Computed values

| Compound | Symmetry | Functional | C33 [GPa] | C44 [GPa] | ν_VRH | Isotropic aggregate V_P [km s⁻¹] | Isotropic aggregate V_S [km s⁻¹] | Θ_D (elastic) [K] |
|---|---|---|---|---|---|---|---|---|
| trigonal ordered Mg0.5Zn0.5S0.5Se0.5 | P3m1, No. 156 | PBEsol | 110.2 | 16.95 | 0.342 | 4.865 | 2.383 | 282.6 |